Calculated properties

[r2SCAN] AgSeS (P2/m): states at the Fermi level per eV per atom of its element (Ag 4d) = 0.20, states at the Fermi level per eV per atom of its element (Se 4p) = 0.53, states at the Fermi level per eV per atom of its element (S 3p) = 0.61